Compound & System & Theory & Remark & Energy measured from that of the AbA BcB registry [meV per unit cell] & Spacing of the atomic planes bounding the van der Waals gap [Å] \\
\hline
MoSSe/MoSSe bilayer in AbA AbA stacking whose lower layer has its Se side up and upper layer its Se side down, sequence S-Mo-Se then Se-Mo-S from the bottom & anion sites in capitals, lowest plane first, at a biaxial strain of +2% & LDA & not checked against measurements & 72.26 & 3.813 \\